Crystal; Symmetry; System; Theory; E_surf [J/m2]
Sn7TiBa16O32(2 0 -1) slab; C2/m, no. 12; -; DFT (r2SCAN); 0.53
Cs3PrO3; C2/m; (110) surface; DFT (r2SCAN); 0.22
Ti6C3O2(0 0 1) slab; C2/m, no. 12; -; DFT (r2SCAN); 1.95
InHg2CuS4(1 1 4) slab; I-4, no. 82; -; r²SCAN+rVV10; 0.58
CrF3; R-3c; (11-20) surface; r²SCAN+U; 1.16
tetragonal TiCaO3 perovskite(3 1 0) slab; -; -; DFT (r2SCAN); 1.27
OsSi15C16(0 2 1) slab; Cm, no. 8; -; DFT (r2SCAN); 2.61
PbGeO3; R-3; (3-1-21) surface; DFT (r2SCAN); 0.45